Calculations on Al6As3PSb2 (Pm, #6) with mBJ yield a calculated band gap of 1.41 eV.
Calculations on the (001) surface of hafnium germanate (I41/a, #88) (10.6 Å film) with DFT (PBE) yield an ionization energy of 7.55 eV.
With WC, we obtain for Mo10TaTi (I4/mmm, #139) a density of states within about 0.4 eV of the Fermi level of 0.583 states/eV per atom.
With rev-vdW-DF2, we obtain for In3SSe2 (Cm, #8) a hole mass (harmonic mean over directions) of 0.136 m_e.
Calculations on a neutral aluminum-on-silicon antisite in Al2Si2Sr (P-3m1, #164) (30-atom cell) with DFT (PBEsol) yield a mean outward shift of the defect site's first shell of neighbours of 0.035 Å and a largest shift of a host atom of 0.057 Å.
With DFT (r2SCAN), we obtain for a neutral Ge vacancy (site 1 of 2) in Ge2STe (Cm) (36-atom cell, from the pure elements) (remark: doubtful: it includes the strain energy of another functional's geometry) a defect formation energy of 0.09 eV.
Calculations on the (110) surface of cubic indium arsenide (F-43m, #216) (8.8 Å film) with DFT (PBE) yield a mean distance to the nearest neighbour of 2.659 Å, a distance between the film's outermost nuclei of 7.117 Å and a shortest distance between two atoms of 2.646 Å.
With DFT (PBEsol), we obtain for HfVB4 (Immm) a density of states within about 0.4 eV of the Fermi level of 0.350 states/eV per atom.